In₃Ga₄AlP₈ (No. 6), neutral V_In (site 1 of 3), 32-atom supercell, referenced to the pure elements by PET-MAD-S 1.6 (machine-learned potential) => E_form 4.17 eV
CuS₂ (No. 205), neutral Sᵢ, S-rich case, periodic cell with 24 atoms by DFT-LDA (remark: doubtful: it includes the strain energy of another functional's geometry) => E_form 1.43 eV
Ta2W2GeSi7 (Cm), neutral N interstitial, 36-atom cell, from the pure elements by PET-OMat-S (machine-learned potential) => E_form 1.64 eV
spinel CdIn2O4 (Fd-3m), neutral Cd vacancy, 28-atom cell, from the pure elements by DFT (PBEsol) => E_form 5.80 eV
In₄Sb₃As (No. 215), neutral V_Sb, 32-atom supercell, referenced to the pure elements by DFT (PBE) (remark: doubtful: it includes the strain energy of another functional's geometry) => E_form 1.55 eV
Si₂GeC (No. 115), neutral C_Si, 32-atom supercell, referenced to the pure elements by SevenNet-0 (machine-learned potential) (remark: doubtful: it relaxed to a cell whose proportions differ from the given one's by over 8%) => E_form 1.91 eV
Hf3P2 (Pnma), neutral O interstitial, 40-atom cell, Hf-rich by r2SCAN meta-GGA (remark: doubtful: it includes the strain energy of another functional's geometry) => E_form -4.31 eV
TiP-type ZrAs (P63/mmc), neutral As vacancy (site 2 of 2), 32-atom cell, As-rich by DFT-LDA (remark: doubtful: it includes the strain energy of another functional's geometry) => E_form 4.05 eV